Simulation summary

Pt5Sn [P-1]
functional: DFT-PBEsol
DOS within ~0.4 eV of EF: 0.795 states/eV per atom

AlFeO₄ [P2₁/c, monoclinic]
functional: DFT (LDA)
remark: not the ground state
DOS within ~0.4 eV of EF: 0.464 states/eV per atom
spin polarisation near the Fermi level: -3.46 %
largest atomic spin magnetic moment: 1.977 μ_B

ordered Ti₂Mo₀.₅W₀.₅Al₃ [C2/m, monoclinic], uniaxially strained by +0.8% along [010]
functional: optB88-vdW
DOS within ~0.4 eV of EF: 0.617 states/eV per atom

AgRh₂La₂ [P2/m, monoclinic]
functional: HISS
DOS within ~0.4 eV of EF: 0.419 states/eV per atom

BaSr2ZrAl2O9 [P-3m1]
functional: r²SCAN+SOC
DOS within ~0.4 eV of EF: 0.618 states/eV per atom

Hf2MoPt [P4/mmm]
functional: AM05
DOS within ~0.4 eV of EF: 0.634 states/eV per atom

YMn2Al2C [P4/mmm]
functional: DFT-r2SCAN
DOS within ~0.4 eV of EF: 0.419 states/eV per atom
spin polarisation near the Fermi level: -13.25 %
largest atomic spin magnetic moment: 1.529 μ_B

Ni₃Zr₂Hf [P4/mmm, tetragonal]
functional: MS0
DOS within ~0.4 eV of EF: 0.996 states/eV per atom

ordered WSnS₀.₅Se₃.₅ [P3m1, trigonal]
functional: DFT-HSE06
DOS within ~0.4 eV of EF: 0.110 states/eV per atom

V₄Ta [I4/m, tetragonal]
functional: vdW-DF-cx
DOS within ~0.4 eV of EF: 1.585 states/eV per atom

MgZn [Cmmm]
functional: r²SCAN+D3(BJ)
DOS within ~0.4 eV of EF: 0.285 states/eV per atom
directionally averaged bare plasma frequency: 7.757 eV
orientationally averaged ρλ figure of merit: 9.741 10⁻¹⁶ Ω m²

Y2CuAgSn [Pm]
functional: DFT-r2SCAN
DOS within ~0.4 eV of EF: 0.625 states/eV per atom
max. Γ phonon freq. (computed cell): 190.0 cm^-1

W₂Nb₂VTaC₆ [Amm2, orthorhombic]
functional: BEEF-vdW
DOS within ~0.4 eV of EF: 0.493 states/eV per atom

Sr4InGa5Si2 [Imm2], on the lattice of Ba4InGa5Si2
functional: r²SCAN+D3(BJ)-ATM
DOS within ~0.4 eV of EF: 0.345 states/eV per atom

Fe₂Ba₃S₆ [I4/mmm, tetragonal]
functional: optPBE-vdW
remark: not the ground state
DOS within ~0.4 eV of EF: 0.706 states/eV per atom
spin polarisation near the Fermi level: -61.84 %
largest atomic spin magnetic moment: 3.301 μ_B

Al₅GaN₃As₃ [P3m1, trigonal]
functional: LAK
DOS within ~0.4 eV of EF: 0.052 states/eV per atom

Ge₃In₂S₆ [R3m, rhombohedral], lattice parameters set to Ge₃Bi₂S₆ values
functional: DFT-HSE06
DOS within ~0.4 eV of EF: 0.139 states/eV per atom

In₂Au₄YLa₅ [I4mm, tetragonal]
functional: r²SCAN+SOC
remark: doubtful: the average over energy may be far from the value at the Fermi level itself, and can even change the other way
DOS within ~0.4 eV of EF: 0.771 states/eV per atom

FeCr₃V₄ [C2, monoclinic]
functional: DFT-r2SCAN
DOS within ~0.4 eV of EF: 0.661 states/eV per atom
max. Γ phonon freq. (computed cell): 336.8 cm^-1
VCr–VFe mixing energy (Imma endmembers as reference): 9.355 meV atom⁻¹

Al₉CuAg₂ [P3̄m1, trigonal]
functional: DFT-HSE06
remark: doubtful
DOS within ~0.4 eV of EF: 0.265 states/eV per atom

CaSrP [P2/m, monoclinic]
functional: rev-vdW-DF2
DOS within ~0.4 eV of EF: 0.519 states/eV per atom
Sr₂P–Ca₂P mixing energy (R3̄m endmembers as reference): 1.884 meV atom⁻¹

MnP-type PtGe [Pnma]
functional: DFT-PBEsol
DOS within ~0.4 eV of EF: 0.271 states/eV per atom
max. Γ phonon freq. (computed cell): 250.6 cm^-1

ZrIBr₂ [Ama2, orthorhombic]
functional: rVV10
DOS within ~0.4 eV of EF: 0.652 states/eV per atom
shear modulus (VRH average): 10.51 GPa
Hill-averaged Young's modulus: 26.32 GPa
VRH Poisson's ratio: 0.253

GaAuPtMg₂ [C2/c, monoclinic]
functional: DFT-r2SCAN
DOS within ~0.4 eV of EF: 0.293 states/eV per atom
max. Γ phonon freq. (computed cell): 283.5 cm^-1

Cu₁₀PtCo [C2/m, monoclinic], 1.5 GPa
functional: DFT-HSE06
DOS within ~0.4 eV of EF: 0.230 states/eV per atom
spin polarisation near the Fermi level: -4.44 %
largest atomic spin magnetic moment: 2.009 μ_B

TaMn2Ga [P4/mmm]
functional: DFT-r2SCAN
DOS within ~0.4 eV of EF: 0.622 states/eV per atom
spin polarisation near the Fermi level: -10.20 %
largest atomic spin magnetic moment: 2.132 μ_B

CoCuPt8 [Cmmm]
functional: DFT-HSE06
DOS within ~0.4 eV of EF: 0.561 states/eV per atom
spin polarisation near the Fermi level: -34.98 %
largest atomic spin magnetic moment: 2.486 μ_B

ordered TiW₀.₅Mo₀.₅SSe₃ [Pmm2, orthorhombic], (010) biaxial strain, ε = -1%
functional: vdW-DF-cx
DOS within ~0.4 eV of EF: 0.563 states/eV per atom

Al₉LaCa₂ [R3̄m, rhombohedral]
functional: OFR2
DOS within ~0.4 eV of EF: 0.456 states/eV per atom

W₂VNbZr₂ [C2/m, monoclinic]
functional: DFT-PBEsol
DOS within ~0.4 eV of EF: 1.114 states/eV per atom
max. Γ phonon freq. (computed cell): 316.2 cm^-1
ZrNbW–ZrVW mixing energy (Imma endmembers as reference): 6.3 meV atom⁻¹

ordered Cu₃Se₀.₅S₁.₅ [R3, rhombohedral]
functional: DFT-PBEsol
DOS within ~0.4 eV of EF: 0.695 states/eV per atom
shear modulus (VRH average): 22.29 GPa
Hill-averaged Young's modulus: 61.83 GPa
max. Γ phonon freq. (computed cell): 306.1 cm^-1
Cu₃S₂–Cu₃Se₂ mixing energy (R32 endmembers as reference): 3.244 meV atom⁻¹
VRH Poisson's ratio: 0.387

Ba₉Te₂Se [C2/m, monoclinic]
functional: DFT-PBEsol
DOS within ~0.4 eV of EF: 1.317 states/eV per atom